Calculated properties

HfZrO$_{4}$ [P-4m2] (biaxially strained by +2% in the (001) plane) was studied in PBE, where its strain energy equals 14.56 meV/atom and its mean in-plane stress (negative in compression) equals 10.28 GPa.
Within rev-vdW-DF2, MgSnO$_{2}$ [P4mm] is found to have a crystallographic density D$_{x}$ of 4.048 g/cm3, a mean nearest-neighbor separation of 2.056 Å, an a of 3.868 Å, a lattice parameter c of 4.798 Å and a mean Mg-site bond distance (CN = 4) of 2.000 Å.
NbRuCo [Imma] was studied in AM05, where its electronic density of states near the Fermi level (within about 0.2 eV) equals 1.352 states/eV per atom.
Mg$_{5}$Hg$_{3}$S$_{4}$Se$_{4}$ [R3m] (using the Cd$_{5}$Hg$_{3}$S$_{4}$Se$_{4}$ cell parameters) was studied in PBE, where its mean nearest-neighbor separation equals 2.611 Å and its mean Mg-site bond distance (CN = 4) equals 2.612 Å.
Within PBE+D3(BJ), SnSSe [P3m1] is found to have an a of 3.754 Å, a lattice parameter c of 17.72 Å, a crystallographic density D$_{x}$ of 5.293 g/cm3, a mean nearest-neighbor separation of 2.651 Å, a shortest S–neighbor distance in the first coordination shell of 2.605 Å and a largest S–ligand distance in the first coordination shell of 2.611 Å.
Pd$_{4}$Se$_{3}$S$_{5}$ [R3] (biaxially strained by +3% in the (10-10) plane) was studied in r²SCAN, where its cell volume per atom equals 18.9 Å^3/atom.
Within PBE, delafossite CuRhO2 [R-3m] (+3.6% biaxial strain in the (0001) plane, other dimensions held) (remark: without LO-TO splitting) is found to have a highest optical phonon frequency at Γ of 608 cm-1.
Within HSE06, Al$_{4}$PAs$_{2}$Sb [Pm] (+2.4% uniaxial deformation along [001]) is found to have a computed min. direct gap of 1.328 eV.